Calculated properties

1. model SiOCH: methylated a-SiO2, 2.8 Si-CH3 nm⁻², 1.4 OH nm⁻², full inhibitor layer of 1,3-dimethylimidazol-2-ylidene (bound by IMe + H* → C5H9N2*), 1.45 nm² cell, 0.7 molecules per nm²: r²SCAN+rVV10 (remark: one more molecule would fit; one patch of a glass that a learned potential made; the slab may have a lower form; this layer may not form) van der Waals surface coverage 0.21, diameter of the largest gap in the layer 9.3 Å, mean vertical distance from the surface to the molecules' topmost atoms 1.5 Å
2. bare Cu(111), inhibitor layer of pinacolborane (bound by HBpin → BC6H12O2* + ½ H2), 1.48 nm² cell, 0.7 molecules per nm²: r²SCAN+rVV10 van der Waals surface coverage 0.26, diameter of the largest gap in the layer 7.9 Å, mean vertical distance from the surface to the molecules' topmost atoms 5.9 Å